{"formula": "amorphous InGaZnO4 (a-InGaZnO4)", "case": "O atom (neighbours Zn at 2.01 Å (which has 4 O), In at 2.12 Å (5 O), In at 2.15 Å (5 O), Ga at 2.19 Å (4 O); 3.83 Å from the defect) at an O vacancy holding one H (charge -1; as H on metal; the missing O was bonded to 2 In and 1 Zn; nearest metals In at 1.8 Å, In at 1.9 Å, Zn at 2.2 Å, Ga at 2.8 Å and Ga at 3.0 Å)", "xc": "DFT-r2SCAN", "remark": "such values missed their lab check; a learned potential made the glass; the structure isn't a minimum in HSE06; it may ionize in a larger cell; metals trap two of the electrons, and in HSE06 such forms are almost never as stable as charge +1", "C_Q (e²qQ/h) of ¹⁷O [MHz]": 2.68, "quadrupole asymmetry parameter η": 0.20}